* Pd₃InAs (space group P1, triclinic), Hg replacing In (Hg_In) (site 1 of 2), substituted fraction x = 1/6: HSEsol density of states within about 0.4 eV of the Fermi level 0.298 states/eV per atom
* Ti₃Te₄, (110)-cut slab, approximately 7 Å thick: DFT (PBEsol) work function 4.44 eV
* Pb₆Se₅Te(010) surface (space group C2/m, monoclinic), thickness t = 6.5 Å: DFT (PBEsol) surface energy 0.59 J/m2
* ordered ZnS₀.₂₅Se₀.₅Te₀.₂₅ (space group Amm2, orthorhombic), Hg replacing Zn (Hg_Zn) (next to 2 Se and 2 Te), substituted fraction x = 1/16: hybrid DFT (HSE06) calculated widest gap near the Fermi level 1.379 eV, calculated gap between filled and empty levels 1.379 eV
* Co₂PdPt (space group P1̄, triclinic): EAM (force field) shear modulus (Hill average) 51.10 GPa, Young's modulus (Hill average) 142.3 GPa, highest zone-centre vibration of the computed cell 306.7 cm⁻¹, Poisson's ratio (Hill average) 0.392, longitudinal speed of sound in a polycrystal 4.599 km/s, transverse speed of sound in a polycrystal 1.939 km/s
* TlCNS(010) surface (space group Pbcm, orthorhombic), thickness t = 10.0 Å: hybrid DFT (HSE06) calculated smallest direct gap 3.175 eV
* BaYAu₂ (space group P4/mmm, tetragonal), Ag replacing Au (Ag_Au), substituted fraction x = 1/16: MS1 density of states within about 0.4 eV of the Fermi level 0.733 states/eV per atom
* Ti₅NbC₃N₃ (space group P3m1, trigonal), neutral missing N atom (v_N) (site 2 of 3), simulation box of 48 atoms: DFT (PBEsol) density of states within about 0.4 eV of the Fermi level 0.329 states/eV per atom
* Sc₇Te (space group Cmcm, orthorhombic), Se replacing Te (Se_Te), substituted fraction x = 1/4: SG4 (remark: doubtful: it includes the strain energy of another functional's geometry) substitution energy -0.64 eV
* V3Co7 (space group C2/m): hybrid DFT (HSE06) calculated band gap 0.00 eV
* Cu₉Co₂Sb (space group P3̄m1, trigonal): TM (remark: not the ground state; doubtful: it includes the strain energy of another functional's geometry) formation energy 0.13 eV/atom
* SrAu₂Ag₂ (space group I4/mmm, tetragonal): r2SCAN+SOC density of states within about 0.4 eV of the Fermi level 0.326 states/eV per atom
* Mg3S2Se (space group Cc), (010) surface, 6.1 Å film: DFT (PBEsol) ionization energy 5.99 eV
* CsSnBr3 (space group P4/mbm): DFT (r2SCAN) volume 39.2 Å³/atom
* KHfO₃(010) surface (space group C2/c, monoclinic), thickness t = 11.4 Å: DFT (PBEsol) electron affinity 2.41 eV
* MoIr₅(010) surface (space group C2/m, monoclinic), thickness t = 5.8 Å: DFT (r2SCAN) work function 5.12 eV
* Cs3AuGe4 (space group Pmmn), (100) surface, 17.8 Å film: HISS (remark: doubtful: it includes the strain energy of another functional's geometry) surface energy 0.28 J/m2
* Li₂TeCl₆ (space group P3̄1m, trigonal), atomically thin sheet, 2-layer-thick film: HSE06+D3 ionization energy 7.77 eV
* Ba₃SiO₅ (space group P4̄3m, cubic), Sb replacing Si (Sb_Si), substituted fraction x = 1/4: AM05 net spin moment of the cell 1 μB, largest spin moment on one atom 0.195 μB
* Nb₄ZnSi(101) surface (space group P4/mcc, tetragonal), thickness t = 7.8 Å: hybrid DFT (HSE06) (remark: doubtful: it includes the strain energy of another functional's geometry) surface energy 2.46 J/m2
* WSSe (space group Pnma, orthorhombic), atomically thin sheet, layer count 1: rMS-RPBEl electron affinity 3.52 eV
* HfZrTiS₂Se₄ (space group P1̄, triclinic): rVV10 volume 23.9 Å³/atom
* Co2Pt, (001) film, about 11 Å thick, with Fe for the outermost Co: DFT (PBEsol) density of states within about 0.2 eV of the Fermi level 1.050 states/eV per atom, largest spin moment on one atom 3.039 μB
* Hf₂AgPdCu₂ (space group I4/mmm, tetragonal): WC density of states within about 0.4 eV of the Fermi level 0.396 states/eV per atom